InGaNSb [Pm] / HSEsol / theoretical band gap: 0.00 eV